First-principles data

tetragonal In2MoO6 (P42/mnm) / r2SCAN+SOC (remark: The undoped crystal's own electrons and holes change the coefficient by 10 μV/K or more up to 10¹⁸ per cm³ at 900 K, and the second set's often at heavier doping and lower temperature too. Those values hang on the gap, and on giving electrons and holes the same relaxation time. r2SCAN usually makes a gap too narrow. HSE06 gives these bands a gap of 2.32 eV) / undoped electrical conductivity over relaxation time along the a axis at 600 K: 9e-06 ×10¹⁸ per Ω m s / ratio of c-axis electrical conductivity to relaxation time at 600 K without doping: 1.9e-05 ×10¹⁸ per Ω m s
CuAu-ordered GaAlN2, N interstitial / r2SCAN with HSE06 band edges (remark: further charges may be stable) / number of singly occupied orbitals in the +3 charge state: 0.00
rhombohedral Ra2EuBiO6 (R-3) / r2SCAN meta-GGA / formation energy: -2.42 eV atom⁻¹
monoclinic CsHgInBr4 (C2/m) / r2SCAN+rVV10 / magnitude of the Hg quadrupole coupling constant: 28.4 MHz / maximum mercury nuclear quadrupole resonance (NQR) frequency: 15.9 MHz
trigonal MgMnF6 (P-31c) / r2SCAN+SOC / Mn orbital moment for magnetization along the c axis: -0.017 μB / Mn orbital moment for magnetization along [1 −1 0]: -0.017 μB
orthorhombic Ba2VN3 (Cmce), substitutional S impurity at the N site, at (0, 0.1, 0.37), Wyckoff 8f, defect E_form minimized over allowed chemical potentials / r2SCAN with HSE06 band edges (remark: further charges may be stable) / ΔE_f(q = +1) with the Fermi energy at the VBM: -0.23 eV / ΔE_f(q = 0) with the Fermi energy at the VBM: 1.79 eV
orthorhombic Ni3IrZn4 (Pmmm) / r2SCAN meta-GGA / principal component of the electric field gradient at the iridium site: -0.95 ×10²¹ V/m² / η of the EFG at Ir: 0.66 / magnitude of the Ir quadrupole coupling constant: 18.8 MHz / maximum iridium nuclear quadrupole resonance (NQR) frequency: 10.0 MHz
C17H13FO4S (P-1) / r2SCAN+rVV10 shifted to the HSE06 gap / Abbe number: 7.6
rhombohedral BaSr3Ca3 (R-3) / r2SCAN meta-GGA / DOS at E_F: 0.44 per eV per atom
tetragonal Zr3Mn2Ag (P4/mmm) / r2SCAN+SOC / MCA constant: 0.34 MJ/m³ / MCA energy: 0.12 meV per magnetic atom / μ₀H_K: 1.7 T / hardness parameter κ: 1.31 / theoretical limit of the magnetic energy product (BH)_max: 49 kJ/m³
orthorhombic dimanganese nitride (Cmcm) / r2SCAN meta-GGA / average Bader volume of Mn: 11.5 Å^3 / average Bader volume of N: 10.3 Å^3
monoclinic KCr5Se8 (C2/m) / r2SCAN meta-GGA / magnon stiffness constant D: 60 meV Å² / A_ex: 1.2 pJ/m
NASICON-type sodium zirconium phosphate, evaluated at temperature T = 300 K / r2SCAN meta-GGA / median mean free path of heat carriers: 10 nm / τ_median of heat-conducting phonons: 3.1 ps
monoclinic Rb2NaAl6F21 (C2), substitutional Si impurity at the Al site, Wyckoff 4c, x = 0.19, y = 0.22, z = 0.31, in the chemical potential limit that most favors the defect / r2SCAN with HSE06 band edges (remark: By its imaginary polar vibration the perfect crystal would distort at 0 K, and these numbers are for the undistorted form) / formation energy for E_F in the middle of the band gap: -0.16 eV
TbHg3 (P63/mmc) / r2SCAN meta-GGA / first (lowest) plasmon energy: 9.34 eV / hyperbolic bandwidth: 0.00 eV
tetragonal La2Cu2O2SeS (P4mm), conduction-band electrons / HSE06+SOC / max. power factor/τ (Seebeck magnitude ≥ 100 μV/K, T = 600 K): 19 ×10¹⁰ W/(m K² s)